cyclo[CH2CH2CH2CH2CH2CH2CH2CH] adsorbed on Al/Cu-terminated η2-CuAl(001) (axes b < c < a) / rev-vdW-DF2 / shortest C-Al distance (adsorbate C, surface Al): 2.05 Å / longest carbon-carbon bond length in the adsorbate: 1.54 Å
CH3CHCH2NCH3 adsorbed on Al/Cu-terminated θ-CuAl2(101) / rev-vdW-DF2 (remark: the surface itself rearranges) / shortest C-Al distance (adsorbate C, surface Al): 2.01 Å / shortest N-Al distance (adsorbate N, surface Al): 1.95 Å / shortest N-Cu distance (adsorbate N, surface Cu): 2.06 Å / carbon–carbon bond length in the adsorbate: 1.53 Å / maximum C-N bond length within the adsorbate: 1.50 Å
CH$_{3}$CH$_{2}$CH$_{2}$* on Al-terminated Ni$_{2}$Al$_{3}$(10-11) / rev-vdW-DF2 / shortest C-Al distance (adsorbate C, surface Al): 2.02 Å / longest carbon-carbon bond length in the adsorbate: 1.53 Å
CH$_{3}$N(CH)CH$_{3}$ adsorbate on D0₂₃-type ZrAl$_{3}$(110), Al termination / rev-vdW-DF2 / shortest C-Al distance (adsorbate C, surface Al): 1.97 Å / shortest C-Zr distance (adsorbate C, surface Zr): 2.59 Å / shortest N-Al distance (adsorbate N, surface Al): 1.97 Å / maximum C-N bond length within the adsorbate: 1.52 Å